Simulation summary

| formula | symmetry | method | result |
|---|---|---|---|
| Ga2 Ge1 Pt6 | P-6, #174 | PET-MAD-S 1.6 (machine-learned potential) | C44 57.12 GPa; maximum zone-centre vibrational frequency of the computational cell 249.3 cm⁻¹; VRH Poisson's ratio 0.437 |
| Bi1 Cd1 Sb1 Sn1 | R3m, #160 | PET-MAD-S 1.6 (machine-learned potential) | C44 9.11 GPa |
| Co3 Mn1 | P4/mmm, #123 | MEAM (force field) | C44 111.1 GPa; VRH Poisson's ratio 0.387; isotropic aggregate V_P 5.376 km s⁻¹; transverse acoustic velocity v_T in polycrystalline form 2.306 km s⁻¹; elastic-constant Debye temperature T_D 346.8 K |
| Mg3ZnI8 | P-3m1 | PET-MAD-S 1.6+D3(BJ) (machine-learned potential) | C44 6.26 GPa; maximum zone-centre vibrational frequency of the computational cell 267.6 cm⁻¹; ΔE_mix vs. P-3m1 MgI2 and P-3m1 ZnI2 2.294 meV per atom; VRH Poisson's ratio 0.240 |
| Ga5P3As2 | R3m | MACE-MPA-0 (machine-learned potential) | C44 36.15 GPa; VRH Poisson's ratio 0.274; calculated Vickers hardness (empirical relation) 6.071 GPa; isotropic aggregate V_P 5.375 km s⁻¹; transverse acoustic velocity v_T in polycrystalline form 2.998 km s⁻¹; elastic-constant Debye temperature T_D 354.9 K |
| Ge1 Se1 Sn1 Te1 | R3m, #160 | PET-OMAD-S (machine-learned potential) | C44 33.11 GPa; VRH Poisson's ratio 0.248; isotropic aggregate V_P 3.384 km s⁻¹; transverse acoustic velocity v_T in polycrystalline form 1.957 km s⁻¹; elastic-constant Debye temperature T_D 217.5 K |
| Ga1 In1 Se2 | R3m, #160 | PET-OMAD-S+D3(BJ) (machine-learned potential) | C44 15.03 GPa |
| C4 Ge4 Si7 Sn1 | P3m1, #156 | PET-OMat-S (machine-learned potential) | C44 49.32 GPa |
| C1 Hf3 La2 N4 | R-3m, #166 | PET-MAD-S 1.6 (machine-learned potential) | C44 138.9 GPa; VRH Poisson's ratio 0.212 |
| Al2 As1 Sb1 | R3m, #160 | PET-OMat-S (machine-learned potential) | C44 29.02 GPa; VRH Poisson's ratio 0.260; calculated Vickers hardness (empirical relation) 4.902 GPa; isotropic aggregate V_P 5.080 km s⁻¹; transverse acoustic velocity v_T in polycrystalline form 2.892 km s⁻¹; elastic-constant Debye temperature T_D 319.8 K |
| Nb1 Se8 Ta1 | P422, #89 | SevenNet-0 (machine-learned potential) | C44 9.41 GPa; maximum zone-centre vibrational frequency of the computational cell 172.6 cm⁻¹ |
| Co3 Ni2 Pt3 | R3m, #160 | PET-OMat-S (machine-learned potential) | C44 68.33 GPa |